{"formula": "rhombohedral CaCl₂ (calcium chloride)", "sg": "R3̄m, No. 166", "xc": "HSE", "calculated least direct gap [eV]": 6.90, "experiment": "CaCl2 (Pnnm): band gap 10.5 eV (single crystal, XPS and quantum yield)"}
{"formula": "monoclinic AgBiSnSe₃", "sg": "C2/m, No. 12", "xc": "HSE", "calculated least direct gap [eV]": 0.77}
{"formula": "cubic Ag₃TaS₄", "sg": "P4̄3m, No. 215", "xc": "HSE", "calculated least direct gap [eV]": 3.30}
{"formula": "tetragonal SrCeN₂", "sg": "I4₁/amd, No. 141", "xc": "HSE", "calculated least direct gap [eV]": 1.66}
{"formula": "cubic Tl₂PdCl₆", "sg": "Fm3̄m, No. 225", "xc": "HSE", "calculated least direct gap [eV]": 1.71}
{"formula": "cubic Tl₃VS₄ (thallium vanadium sulfide)", "sg": "I4̄3m, No. 217", "xc": "HSE", "calculated least direct gap [eV]": 2.73, "experiment": "band gap 1.76 eV (cubic, photoconductivity)"}
{"formula": "orthorhombic CsTiF₄", "sg": "Pmma, No. 51", "xc": "r2SCAN+rVV10", "calculated least direct gap [eV]": 1.10}
{"formula": "Ba2AmZrO6", "sg": "P4/mmm", "xc": "r²SCAN", "calculated least direct gap [eV]": 0.87}
{"formula": "PdTcF6", "sg": "P42nm", "xc": "HSE", "calculated least direct gap [eV]": 3.03, "density [g/cm³]": 4.51}
{"formula": "cubic ThPdSn", "sg": "F4̄3m, No. 216", "xc": "HSE", "calculated least direct gap [eV]": 0.76}
{"formula": "Ge2Sb2TeI5", "sg": "P3m1", "xc": "HSE", "calculated least direct gap [eV]": 0.51}
{"formula": "cubic Cs₂AgAlF₆", "sg": "Fm3̄m, No. 225", "xc": "HSE", "calculated least direct gap [eV]": 5.70}
{"formula": "FeGaAs2O8", "sg": "P2/m", "xc": "r2SCAN+U", "calculated least direct gap [eV]": 1.21}
{"formula": "monoclinic SrNi₂(PO₄)₂·2H₂O", "sg": "C2/m, No. 12", "xc": "r2SCAN+U+rVV10", "calculated least direct gap [eV]": 4.29}
{"formula": "rhombohedral K₃AuSe₂", "sg": "R3̄c, No. 167", "xc": "HSE", "calculated least direct gap [eV]": 3.20}
{"formula": "rhombohedral LuAlF₆", "sg": "R3̄, No. 148", "xc": "r2SCAN0", "calculated least direct gap [eV]": 10.97, "density [g/cm³]": 4.56, "energy above competing phases [meV/atom]": 28}
{"formula": "triclinic Rb₃NiO₂(TeO₃)", "sg": "P1̄, No. 2", "xc": "r²SCAN", "calculated least direct gap [eV]": 0.46}
{"formula": "orthorhombic KInBr₂", "sg": "Cmcm, No. 63", "xc": "r2SCAN+rVV10", "calculated least direct gap [eV]": 1.82}
{"formula": "orthorhombic K₂HgPb", "sg": "Cmcm, No. 63", "xc": "HSE", "calculated least direct gap [eV]": 0.37}
{"formula": "orthorhombic NH₄CuCl₃", "sg": "P222, No. 16", "xc": "r2SCAN+rVV10", "calculated least direct gap [eV]": 0.90}
{"formula": "orthorhombic Cs₂WO₄ (cesium tungstate)", "sg": "Pnma, No. 62", "xc": "HSE", "calculated least direct gap [eV]": 6.18, "calculated band gap with spin-orbit coupling [eV]": 6.18, "density [g/cm³]": 4.97, "energy above competing phases [meV/atom]": -166}
{"formula": "triclinic Si₂H₅Cl₂", "sg": "P1, No. 1", "xc": "r2SCAN+D4", "calculated least direct gap [eV]": 3.44}
{"formula": "tetragonal KCdAs", "sg": "P4/nmm, No. 129", "xc": "HSEsol", "calculated least direct gap [eV]": 0.80, "density [g/cm³]": 4.69, "energy above competing phases [meV/atom]": -109}
{"formula": "Pd3S4Cl2", "sg": "C2/m", "xc": "HSE", "calculated least direct gap [eV]": 1.76}